Calculated properties

Compound; Symmetry; System; Method; Film's refractive index n at 240 nm; Film's extinction coefficient k at 240 nm
ilmenite-type CuVO₃; R3̄, #148; gap: HSE06, wavelength: 240, period: 100, width: 30, height: 150; r2SCAN+U with the gap of HSE06, with independent particles; 2.46; 1.58